According to HSE, oxygen interstitial near the interface between monoclinic ZrO2(001) and amorphous SiO2 (2.4 Å into the monoclinic ZrO2 from interface 1, bonded to 1 O at charge +2, bonded to 1 Si + 1 Zr at charge -2) (remark: one site in one model; the defect moves or rebonds away from this site) has a spin-only total magnetic moment of the supercell, charge state -1 of 1 μ_B, a nearest-neighbor distance of the O atom, to Si, charge state -1 of 1.582 angstrom, an IAO charge on the oxygen atom (q = -1) of -0.87 e and a highest Hirshfeld atomic spin density, on O, q = -1 of 0.51 μ_B.

At the GGA-PBEsol level, the band of the O-H stretch of weakly hydrogen-bonded OH bonded to Si (one mode per cell) on amorphous Si2N2O with 1.7 NH2/nm², 3.4 OH/nm² and 3.4 NH/nm² (computational cell 1.2 nm² in area) (remark: one small patch, and a learned potential made the glass) shows an average interatomic distance in the bonds that stretch of 0.985 angstrom.

At the HSE06 on r²SCAN geometries level, an O atom (bonded to 2 Ga and 1 Zn; 2.20 Å from the defect) at interstitial H (charge -1; as a hydroxyl; nearest metals Ga at 2.5 Å, Ga at 2.5 Å, Ga at 2.6 Å, Ga at 3.0 Å and Ga at 3.1 Å) in non-crystalline Ga-Zn oxide of metal composition Ga:Zn = 2:1 (remark: such values missed their lab check; a learned potential made the glass; metals trap two of the electrons; includes a lasting rearrangement of the glass) shows a ¹⁷O QCC (C_Q) of 5.61 MHz.

According to r²SCAN, the N-vacancy pair (N_As–Vac_Ga) in gallium arsenide (GaAs) (energetically preferred configuration in each charge state) has a lowest eigenvalue of the elastic dipole tensor in charge state -2, with the Fermi level at the VBM (positive for lattice expansion) of -21.0 eV, an intermediate principal value of the elastic dipole tensor (positive = expansive) for charge state -2, Fermi level at the VBM of -15.5 eV and a P_max(q = -2, E_F = E_VBM), largest eigenvalue of the elastic dipole tensor (positive = expansion) of -6.8 eV.